With DD-RSH-CAM, we obtain for the Gd_Mg defect in cubic Zn7MgSe8 (space group F-43m, No. 216) (chemically ordered alloy) a distance from the Gd atom to its nearest neighbour, Se (charge +1) of 2.70 Å and a displacement of the Gd atom from the lattice site (charge +1) of 0.05 Å.